Calculated properties

Within r²SCAN+rVV10, trigonal SrMg2As2(0001) on a tetragonal Cu2HgGeS4(110) substrate is found to have a work of separation (WoS) of 0.71 J m⁻², a shortest film–substrate distance of 2.35 Å and a dipole potential step across the interface of -1.38 eV. NiSi/Si(111), with interfacial Er was studied in r²SCAN with HSE06 band edges (remark: this method failed its lab check; 4f levels left out), where its n-type SBH equals 0.29 eV and its p-type SBH equals 0.83 eV.